First-principles data

Q: What does r2SCAN give for vanadium ruthenium germanide (V₅Ru₆Ge) [P2/m, No. 10]?
A: The shear modulus μ is 107 GPa, the Young modulus is 281 GPa, the transverse contraction ratio is 0.32, the density ρ is 9.63 g cm⁻³, the incompressibility K is 259 GPa and the A^U is 0.50.

Task: estimate the r2SCAN result for yttrium cobalt boride (YCo₃B₂) [P6/mmm, No. 191].
Answer: elastic constant C11 402 GPa, elastic constant C12 98.3 GPa, elastic constant C13 131 GPa, elastic constant C33 335 GPa and elastic constant C44 144 GPa